Calculated properties

| Formula | Space group | Functional | Computed band gap [eV] |
|---|---|---|---|
| Cs2Cd2S3 (cesium cadmium sulfide) | C2/m | r2SCAN+rVV10 | 1.85 |